With r2SCAN+rVV10, we obtain for LiInTeSe (space group I2_12_12_1, No. 24) an E_f of -0.9 eV/atom.
With r2SCAN+rVV10, we obtain for Sc4Te4Se (space group C2/m, No. 12) an E_f of -1.5 eV/atom.
Calculations on interstitial chlorine in Zr3SiO8 (space group I-42m, No. 121) with r2SCAN meta-GGA (remark: with one O atom pushed out of its site, with the framework broken) yield a single-atom chlorine binding energy in the host of -5.18 eV.
With r2SCAN meta-GGA, we obtain for Cu2SnTeS2 (space group Cmc2_1, No. 36) an E_f of -0.3 eV/atom.
With r2SCANh, we obtain for Mg8PbGe7As12P4 (space group P1, No. 1) a V/N of 24 A^3/atom.
Calculations on the (021) face of Ba3MgTl intermetallic (space group Pmc2_1, No. 26) with r2SCAN+rVV10 yield a surface energy γ of 0.5 J m-2.
With r2SCAN meta-GGA, we obtain for Sc3ZrO (scandium zirconium oxide) (space group P4/mmm, No. 123) a shear modulus G of 37 GPa and an E of 98 GPa.
Calculations on V3MoRu2 (space group Cmmm) with r2SCAN meta-GGA yield a total magnetic moment per atom of 0.0 μB per atom.
Calculations on interstitial fluorine in ordered W0.875Mo0.125 (space group R-3m, No. 166) with r2SCAN meta-GGA yield a single-atom fluorine binding energy in the host of -2.33 eV, a volume occupied by a single inserted F atom of 11.2 Å3 and a change in the cell's net magnetic moment due to a single fluorine interstitial of 0.00 μB.
Calculations on ordered Mg0.75Hg0.25O (space group Pm-3m, No. 221) with r2SCAN meta-GGA yield a density of 6.29 g/cc, an E_hull (compound itself excluded from the hull) of 274 meV atom⁻¹ and a cohesive energy of 4.18 eV/atom.
Calculations on interstitial H in L12 TiAl3 (space group Pm-3m) with r2SCAN meta-GGA yield a single-atom hydrogen binding energy in the host of -0.67 eV, a volume occupied by a single inserted H atom of 2.0 Å3 and a change in the cell's net magnetic moment due to a single hydrogen interstitial of 0.00 μB.
With a fit to the RPA's screening (on r2SCAN's bands), we obtain for NZP-type RbZr2(AsO4)3 an inverse screening length of 1.27 Å⁻¹.
Calculations on the (11-20) face of DyPt4In4 intermetallic (space group P6_3/mmc, No. 194) with r2SCAN meta-GGA yield a surface energy γ of 1.1 J m-2.
Calculations on Zr5N2 (zirconium nitride) (space group C2/c, No. 15) (compare: elements) with DFT-LDA yield a DFT-LDA atomic volume of 16.45 A^3/atom and an E_form calculated within the LDA of -1.270 eV/atom.
Calculations on interstitial hydrogen in Hf2Ta3Si4 (hafnium tantalum silicide) (space group P2_1/c, No. 14) with r2SCAN meta-GGA yield a single-atom hydrogen binding energy in the host of -0.44 eV, a volume occupied by a single inserted H atom of 1.4 Å3 and a change in the cell's net magnetic moment due to a single hydrogen interstitial of 0.00 μB.
Calculations on MgZr2O5 (magnesium zirconium oxide) (space group Cmcm, No. 63) with GGA-PBEsol yield a computed min. direct gap of 4.45 eV.
Calculations on the (01-11) face of Cs3LaV2O8 (cesium lanthanum vanadium oxide) (space group P-3m1, No. 164) with r2SCAN meta-GGA yield a surface energy γ of 0.4 J m-2.
Calculations on WAl15Sb12As4 (space group R3m, No. 160) with r2SCAN+rVV10 yield a shear modulus G of 30 GPa and an E of 77 GPa.
With r2SCAN meta-GGA, we obtain for the (210) surface of CoB (space group Pnma) (no spin) a workfunction of 5.3 eV.
Calculations on BaSrCaWO6 (space group Cm, No. 8) with r2SCAN meta-GGA yield a density of 6.29 g/cc, an E_hull (compound itself excluded from the hull) of 14 meV atom⁻¹ and a cohesive energy of 6.14 eV/atom.
Calculations on YCu2Ga3 intermetallic (space group C2/m, No. 12) with r2SCAN+rVV10 yield a density of 7.19 g/cc, an E_hull (compound itself excluded from the hull) of 36 meV atom⁻¹, a cohesive energy of 4.07 eV/atom and a DOS(EF) of 0.26 per eV per atom.
With r2SCAN+rVV10, we obtain for La3PtSi3 (space group Imm2) a bulk modulus K of 77 GPa.
Calculations on gittinsite (CaZrSi2O7) with HSEsol yield a computed min. direct gap of 6.65 eV, a density of 3.71 g/cc and an E_hull (compound itself excluded from the hull) of 12 meV atom⁻¹. Experimentally, it has a density of 3.63 g/cm³ (gittinsite).
Calculations on SrPtGa intermetallic (space group P2_13, No. 198) with r2SCAN meta-GGA yield a density of 7.77 g/cc, an E_hull (compound itself excluded from the hull) of -17 meV atom⁻¹, a cohesive energy of 4.35 eV/atom and a DOS(EF) of 0.42 per eV per atom.
With band alignment (HSE06, as a correction to r2SCAN+rVV10), we obtain for the (010) surface of MgNb2O6 (space group Pbcn) (remark: about 0.7 eV more on a face of like energy) a HSE06 driving force for photocatalytic H₂ evolution at pH 7 of 0.68 eV and a HSE06 limiting driving force for water splitting at pH 7 on the most stable surface of 0.68 eV.
Calculations on EuCu intermetallic (space group Pnma, No. 62) with r2SCAN+rVV10 yield a bulk modulus K of 41 GPa.
With r2SCAN meta-GGA, we obtain for the (010) face of TmCuW2O8 (thulium copper tungsten oxide) (space group P2/c, No. 13) (remark: 4f levels left out) a depth of the conduction band minimum below the vacuum level in semilocal DFT of 3.85 eV and a semilocal ionisation potential IP = E_vac − EV of 5.11 eV.
With r2SCAN meta-GGA, we obtain for the (001) face of Pd8In2S (palladium indium sulfide) (space group P4/mmm, No. 123) a workfunction of 5.3 eV.
Calculations on LiZn2GaSe4 (space group I-42m) with HSE06 hybrid DFT yield a computed energy band gap of 2.8 eV.
Calculations on YHf5N4 (yttrium hafnium nitride) (space group C2/m, No. 12) with r2SCANh yield a computed energy band gap of 0.0 eV.
Calculations on the (021) surface of Ti2Zn2Al (space group Cmmm) with r2SCAN meta-GGA yield a workfunction of 4.0 eV.
Calculations on the (041) face of BaIrIn2 intermetallic (space group Cmcm, No. 63) with r2SCAN meta-GGA yield a workfunction of 3.1 eV.